Simulation summary

Rh(CH2CHCH2)(CO)2(ads) → Rh(CH2CHCH)(CO)2(ads) + H(ads) over H-precovered (7.9 per nm²) Al/Rh-terminated RhAl(110), slab area 1.01 × 10⁻¹⁴ cm² per cell by optB88-vdW//rev-vdW-DF2 (remark: the same calculation in rev-vdW-DF2 missed its lab check on clean surfaces' barriers) -> activation barrier from the adsorbed reactant 1.82 eV, energy of the transition state relative to the gas-phase reactant -0.42 eV, energy of the transition state less that on the clean surface, both relative to the gas 1.29 eV
zinc-blende AlP (F-43m), Cr on Al's site, charge +1, 2 unpaired electrons, no free-carrier scattering, 1e20 defects/cm³, 300 K, relaxation-time approximation by PBEsol (partly with r²SCAN force constants) + T-matrix and Boltzmann transport (remark: the same calculation in r2SCAN missed its lab check on dopants that give free carriers; the defect's scattering is probably a little low; leaves out scattering by the defect's spin or reorientation) -> phonon frequency (below which 50% of the heat is carried) 2.2 THz, phonon mean free path (below which 50% of the heat is carried) 320 nm
α-cristobalite SiO2(101) with 4.9 single silanols per nm², band of the Ge-O stretch of OH bonded to Ge (mixed with the Ge-O stretch of O bonded to Ge and Hf; the higher in wavenumber of 2 such; one mode per cell) at the reacting site after the step Ge-O-H* + Hf(NMe2)4 → Ge-O-Hf(NMe2)3* + HNMe2 (earlier: GeCl4 binds at O-H and loses Cl as HCl, then H2O replaces the grafted group's Cl with OH, releasing HCl (three times)), 1.6 nm² cell by r²SCAN+rVV10 (remark: such values missed their lab check in r2SCAN+rVV10; the product may have lower forms) -> harmonic wavenumber 759 cm-1
one adsorbed O atom on an Hf(0001) substrate by PBEsol -> distance to the nearest Hf atom (at its lowest site) 2.05 Å, height above the clean surface's outermost atom (at its lowest site) 1.07 Å, magnitude of its Hirshfeld spin moment (at its lowest site) 0.00 μB, energy in the hcp hollow less that in the fcc hollow 0.481 eV
gaseous SiCl3(NCO), name: trichloro(isocyanato)silane by binary-encounter-Bethe (BEB) theory on G0W0 levels//ωB97X-D3(BJ) (remark: this method missed its lab check) -> peak total electron-impact ionization cross section 16.4 Å²
hexagonal lanthanum oxide, Zr_La-Si_La pair, charge +1, spin 1/2, about Cs symmetry, nucleus: Zr with 5 O at 2.04 to 2.45 Å and 1 Si at 3.09 Å, part of the defect and with the most spin by r²SCAN on HSE06 geometries (remark: hardly checked against measurements for such a metal; this charge is never the stable one; much of the isotropic part may be the PAW potential's error; the isotropic part is numerically unsure by about 3 MHz; the orbital term is left out, and may be large; the isotropic part lacks core polarization; in a test radical the isotropic part was over 25% off the all-electron value) -> isotropic ⁹¹Zr hyperfine coupling a -211 MHz
SrF2(111), reaction Sr* + 2 F* + 2 SiBr4(g) → Sr vacancy + SrBr2(g) + 2 SiFBr3(g) at a top Sr atom (originally bonded to 7 F), 1.29 nm² cell by ωB97M-V//r²SCAN+rVV10 (remark: r2SCAN+rVV10 missed its lab check on which materials etch) -> overall reaction energy per atom removed 4.92 eV
HfZrO4 (Pc), Al on Hf's site next to N on O's site, polar orthorhombic phase, Hf and Zr in alternate (001) planes, charge +3, spin 1/2, on the O site with 2 Hf and 1 Zr at a mean 2.11 Å, about C1 symmetry, nucleus: Hf with 7 O at 2.08 to 2.28 Å, 3.03 Å from the atom with the most spin by PBEsol on HSE06 geometries -> net spin on the atom (in its Voronoi cell) 0.003 electrons
gas-phase Rh(C2H4)2(acac) + CH3CH2I oxidative addition yielding Rh(C2H4)2(C2H5)(acac)I, acac: acetylacetonate by ωB97M-V//ωB97X-D3(BJ) (remark: this method missed its lab check on activation energies; backside and radical paths weren't searched) -> activation enthalpy at 298 K (from separated reactants, singlet path) 144.1 kJ/mol
H interstitial at SiO2/polar GaN interfaces, 1.6 Å into the amorphous SiO2 from interface 1, the Ga face, (0001), of GaN against SiO2, bonded to 1 O at charge +1, bonded to 1 Ga at charge -1 by HISS (remark: one site in one model; a metastable level in HSE06; the H stays a proton, with its electrons on the stack's own atoms; the same calculation in HSE06 missed its lab check) -> transition level above valence band of GaN (+1/0) 3.54 eV, transition level above valence band of GaN (0/-1) 2.25 eV
amorphous In-Zn mixed oxide with a molar In-to-Zn ratio of 1:5, Zn atom (bonded to 4 O; 2.82 Å from the defect) at an O vacancy with one H 2.3 Å away (charge -1; as H on metal; the missing O was bonded to 1 In and 4 Zn; the metals nearest to the vacant site are Zn at 1.5 Å, Zn at 1.7 Å, Zn at 2.0 Å, Zn at 2.4 Å and In at 2.4 Å) by r2SCAN (remark: such values missed their lab check; a learned potential made the glass; it may ionize in a larger cell; metals trap two of the electrons, and in HSE06 such forms are almost never as stable as charge +1) -> quadrupole coupling C_Q of ⁶⁷Zn -9.1 MHz, field-gradient asymmetry η 0.48
Zn(OH)(H2O)2-OZn(OH)(H2O)2 cluster (model of an In-, Ga-, Zn- or Sn-based oxide such as IGZO or ITO) undergoing Zn-O bond cleavage by oxalic acid in aqueous solution, 3 extra explicit H2O, [etchant] = 1 M, incoming ligand coordinates to the metal first by LC-ωPBE-D3(BJ)/SMD//B3LYP-D4 (remark: this method missed its lab check; the metal has fewer neighbors than in many solids, so may react far more easily than its film; the metal may hold too few waters; ωB97M-V's barriers on metals are below measured ones; forms with a further bridge, which can be much lower, were left out) -> Gibbs energy barrier at 25 °C (largest rise from the reactants or any minimum reached first) 28.4 kJ/mol, log10 of the Eyring rate per bond in s⁻¹ (25 °C, 1 mol/L of etchant) 7.8
GaN (10-10) surface, otherwise clean, reaction NH3(g) + C2H5* → NH2* + C2H6(g) (exchange with a surface group; the molecule's H atom bonds to the surface group's C atom, and the rest of the molecule stays on the surface) at a surface Ga atom, adjacent N-H group, surface supercell of 1.32 nm² by ωB97M-V//r²SCAN+rVV10 (remark: not checked against measurements) -> activation barrier (from the adsorbed state) 1.81 eV, transition-state energy (relative to the separated reactants) 0.15 eV, reverse barrier (from the adsorbed products) 0.38 eV
monoclinic hafnium oxide, Sn_Hf-Lu_Hf pair, charge +1, spin 1, about C1 symmetry, nucleus: O with 1 Sn at 2.01 Å, 1 Hf at 2.10 Å, 1 O at 2.26 Å and 1 Lu at 2.38 Å, 2.98 Å from the atom with the most spin by HSE06 -> principal ¹⁷O hyperfine value (smallest in size) 7.20 MHz, principal ¹⁷O hyperfine value (middle in size) 9.02 MHz, principal ¹⁷O hyperfine value (largest in size) -76.0 MHz, core-polarization part of the isotropic ¹⁷O hyperfine coupling 24.8 MHz
aqueous oxidation of the Ge-Ge bond of GeH3-GeH3 (a cluster model of germanium) by peracetic acid with HF, +3 explicit H2O, [preassociated etchant] = 1 M, one-step oxidation by r²SCAN-D4/SMD//B3LYP-D4 (remark: this method missed its lab check; the change with temperature is unreliable; B3LYP-D4 and ωB97M-V disagree, so the saddle may be misplaced; ωB97M-V's barriers for Ge and SiGe are far above those from measured etch rates) -> log10 of the Eyring rate per bond in s⁻¹ (80 °C, 1 mol/L of preassociated etchant) -2.6
monoclinic ZrO2 (P21/c), N on O's site, on the O site with 4 Zr neighbours at a mean 2.21 Å, net spin 1 μB at charge 0 and 0 μB at charge -1, in a metastable form at charge 0 by r2SCAN (remark: one charge is never the lowest (negative U)) -> mass-weighted displacement ΔQ between the charge states (0/-1) 2.16 amu^½ Å, largest displacement of an atom between the charge states (0/-1) 0.15 Å
ZrB2 (P6/mmm), Pt migration by the vacancy mechanism, on Zr's site, paired with a vacancy of Zr by r2SCAN -> Bader charge of Pt (at the transition state) -0.67 e, magnetic moment of Pt (at the transition state) 0 μB, relaxation volume (at the transition state) 2.9 Å³, shortest Pt-B distance (at the transition state) 2.23 Å, shortest Pt-Zr distance (at the transition state) 2.72 Å
amorphous In-Ga-Zn oxide (In:Ga:Zn = 2:3:1), O atom (bonded to 3 In and 1 Ga; 2.56 Å from the defect) at an O vacancy holding two H (charge 0; as two H on metals; the missing O was bonded to 1 In and 2 Ga; nearest metals Ga at 2.0 Å, In at 2.1 Å, Ga at 2.5 Å, In at 3.0 Å and Ga at 3.4 Å) by r2SCAN (remark: such values missed their lab check; a learned potential made the glass) -> quadrupole coupling C_Q of ¹⁷O -1.57 MHz, field-gradient asymmetry η 0.06
RhCl(PF3)2* → RhCl(PF3)* + PF3* on CH3-precovered Rh(111) (6.4 CH3/nm²), slab area 1.57 × 10⁻¹⁴ cm² per cell by harmonic transition-state theory on r²SCAN+rVV10//rev-vdW-DF2 (remark: the same calculation in rev-vdW-DF2 missed its lab check on clean surfaces' barriers; the barrier may be too high, as the path starts above the reactants' lowest state; any barrier to entering the layer is left out; the slab's lower magnetic state isn't used; may be too fast, as any rise to the separated fragments isn't counted) -> log10 of the reaction probability per collision from the gas (300 °C, if the layer doesn't block it) 0.0
Cd-doped AlP (F-43m, 7.6×10²⁰ cm⁻³, 3.12% of Al sites substituted), periodic charge-neutral doping, pristine r2SCAN lattice constants by r2SCAN (remark: the same calculation in HSE06 missed its lab check) -> change from spin-orbit coupling in the optical effective mass (undoped host with as many holes in rigid bands) 5 %
silicon (Fd-3m, No. 227), interstitial Hf in the core of the full 60° dislocation, Burgers vector 1/2⟨110⟩, line along ⟨110⟩, glide plane (111), core structure: glide set, with a 5/7 ring and its core atoms paired along the line, one defect per 15.4 Å of line by dielectric-dependent r²SCAN hybrid on r²SCAN geometries (remark: the same calculation in r2SCAN missed its lab check) -> binding energy to the dislocation (positive if they attract, charge +1) 1.40 eV
additional O atom in a-W39Si23N38, averaged over supercells, no ZPE correction by PBEsol on rescaled r²SCAN geometries (remark: not checked against measurements; a most stable site has a host atom moved to another place, and a lower one may have been missed; a site's energy may be too low, if the glass itself settled; a cell of the glass isn't fully settled; a learned potential made the glass) -> solution energy at the most stable site (per atom, from triplet O2 gas) -3.73 eV
Pt(CH3)F5* + H* → PtF5* + CH4* on Pt(111) by r²SCAN+rVV10//rev-vdW-DF2 (remark: this method puts whole depositions too far uphill) -> reaction energy (each species adsorbed separately) 0.29 eV
ZB gallium arsenide, Au_Ga, charge -2, atom: Ga with 4 As at 2.41 to 2.47 Å, 4.0 Å from the defect by HSE06 ΔSCF on r²SCAN geometries (remark: such values missed their lab check, which had only other elements; one k-point can split like atoms by about 0.3 eV) -> core-level Ga 2p binding-energy shift (relative to the perfect crystal) -0.59 eV
niobium disilicide (P6222, No. 180), off-center N on the Si site by r²SCAN + defect scattering theory (remark: not checked against measurements) -> residual resistivity in the dilute limit (averaged over directions) 73.6 μΩ cm per at.%, residual resistivity in the dilute limit (along a) 76.8 μΩ cm per at.%, residual resistivity in the dilute limit (along c) 67.3 μΩ cm per at.%
N2H4* on Ru(10-15) at an EtCp precoverage of 1.8 nm⁻², slab area 1.69 × 10⁻¹⁴ cm² per cell by optB88-vdW//rev-vdW-DF2 (remark: the same calculation in rev-vdW-DF2 missed its lab check on clean surfaces; the clean surface's cell may differ in width) -> change in adsorption energy from the clean surface (positive if weaker) 0.50 eV
intermediate of the ligand exchange MoCl5 + Al(N(CH3)2)3 → Mo(N(CH3)2)Cl4 + Al(N(CH3)2)2Cl in the gas phase, doublet, old and new bonds both present by ωB97X-V -> Al-Cl distance (bond that the reaction forms) 2.25 Å, Al-Cl Mayer bond order (bond that the reaction forms) 0.66
CoCp2 adsorbed on Co/Si-terminated CoSi(100) precovered with 14.1 Si per nm², slab area 1.56 × 10⁻¹⁴ cm² per cell by RPBE//rev-vdW-DF2 (remark: the same calculation in rev-vdW-DF2 missed its lab check on clean surfaces) -> adsorption energy (negative if bound) -0.39 eV, change in adsorption energy from the clean surface (positive if weaker) -0.12 eV
silicon adatom on a single layer of WSi2N4 in vacuum, with no substrate by HSE06 (remark: not checked against measurements) -> binding energy of the free neutral atom to the sheet (positive if bound) 0.51 eV
surface reaction TaF5_ad → TaF4_ad + F_ad on Al-terminated Al3Ta(110) in the presence of 2.9 coadsorbed I per nm², slab area 1.4 × 10⁻¹⁴ cm² per cell by r²SCAN+rVV10//rev-vdW-DF2 (remark: this method puts whole depositions too far uphill; an adsorbed state may be short-lived) -> reaction energy (each species adsorbed separately) -0.04 eV
RP-structured Ba4Hf3O10, (001) film at +2% biaxial strain, Cmce (No. 64, formerly Cmca) by LDA (remark: not checked against measurements; functionals give different space groups) -> strain energy relative to the stress-free cell 208.7 meV per formula unit, mean in-plane stress (positive if tensile) 6.3 GPa
Si0.5Ge0.5(100)-(2×1) with one F per dimer atom, etch step (*Ge)2(*GeF)SiF + F(g) → (*Ge)(*GeF)SiF2 + *Ge• (F• breaking the Si-Ge back bond, from the Si side), four-coordinate silicon site, initial bond distances 1.59 Å to fluorine and 2.38, 2.39 and 2.46 Å to germanium, 1.22 nm² cell by r²SCAN+rVV10 (remark: its electronic state is in doubt; one random arrangement of the alloy) -> zero-point correction to the reaction energy (from the separated reactants to the product) 0.05 eV